Calculated properties

Cu1 Ga1 Si2 Sr1 (100) in I-4m2, 8.5 Å film / HSEsol / calculated band-gap energy: 0.0 eV
Mn1 N3 Sr3 in P63/m / PBEsol+DMFT / calculated band-gap energy: 0.0 eV
strontium tungstate (110) in Cmc21, 11.2 Å film / PBEsol (remark: doubtful: the cells may differ in a second way, such as a distortion that only some of them made, so their differences needn't come from the stated change) / calculated band-gap energy: 3.3 eV
ordered Mg0.5Zn0.5O in Pmmn / LDA / calculated band-gap energy: 2.5 eV; vs experiment: Mg0.5Zn0.5O (alloy): band gap 4.5 eV (film)
Cs2 H4 Ni1 (100) in I4/mmm, 6.1 Å film / HSEsol / calculated band-gap energy: 2.9 eV
K1 Na1 O1 in Cmmm / PBEsol+D3 / calculated band-gap energy: 0.8 eV
Sc1 Te4, (100) film, about 13 Å thick / HSE06 / calculated band-gap energy: 0.5 eV
Pt2Ni5 in I4/mmm, (001) surface, 12.0 Å film / PBEsol+DMFT / calculated band-gap energy: 0.0 eV
K2NiF4-type dicalcium silicate (100), 3.6 Å film / HSEsol / calculated band-gap energy: 4.2 eV
PbSnSSe in Pm / HISS / calculated band-gap energy: 1.2 eV
Co7 Fe1 in P-6m2 / HISS / calculated band-gap energy: 0.0 eV
Mn1 Ni2 S6 in C2/m, sheet, 2 layers / r2SCAN / calculated band-gap energy: 0.3 eV
KCO2H in Cmcm / HSE06 / calculated band-gap energy: 6.2 eV
Al2 Ga1 Hf1 in F222 / AM05 / calculated band-gap energy: 0.0 eV
Co1 Pt3 Se8 in R-3m / PBEsol+DMFT / calculated band-gap energy: 0.0 eV
Ag2 Cu1 Mg1 (100) in I4/mmm, 4.0 Å film / PBEsol / calculated band-gap energy: 0.0 eV